Computed values

DFT (r2SCAN) predicts that Zr3NbPd12 (P4/mmm) has a first-neighbor distance r(Nb–Pd) of 2.80 angstrom, a shortest Pd–Pd bond length of 2.80 angstrom and a first-neighbor distance r(Zr–Pd) of 2.81 angstrom.
DFT (r2SCAN) predicts that Zr2Co5B4 (Fmmm) has a first-neighbor distance r(Co–B) of 1.94 angstrom and a first-neighbor distance r(Zr–B) of 2.64 angstrom.
DFT (r2SCAN) gives jacutingaite (HgPt2Se3) a first-neighbor distance r(Pt–Se) of 2.47 angstrom and a first-neighbor distance r(Hg–Pt) of 2.85 angstrom.
DFT (r2SCAN) gives TiRhSi2 (Pnma) a first-neighbor distance r(Rh–Si) of 2.36 angstrom and a first-neighbor distance r(Ti–Si) of 2.69 angstrom.